Simulation summary

formula, system, functional, remark, result
bare bixbyite In2O3(111), "band of the antisymmetric Mo-O stretch of O bonded to In and Mo (2 modes per cell) at the reacting site after the step MoO2Cl2 → MoO2Cl* + Cl*, 1.8 nm² cell", r²SCAN+rVV10, "such values missed their lab check in r2SCAN+rVV10; other bonds also changed, which the equation doesn't show; noisy force constants; the product may have lower forms", mean harmonic wavenumber weighted by IR intensity 879 1/cm
(0001)-oriented hexagonal La2O3 with a hydroxylated surface (OH coverage: 10.0 nm⁻²), "band of the rock of CH3 bonded to Si (mixed with the antisymmetric Si-C stretch of CH3 bonded to Si; the lower in wavenumber of 2 such; 2 modes per cell) at the reacting site after the step O-H* + SiMe3(NMe2) → O-SiMe3* + HNMe2, 1.2 nm² supercell", r²SCAN+rVV10, such values missed their lab check in r2SCAN+rVV10; one of several forms of this termination; the product may have lower forms, mean harmonic wavenumber weighted by IR intensity 744 1/cm; harmonic wavenumber after deuteration (H → D) 606 1/cm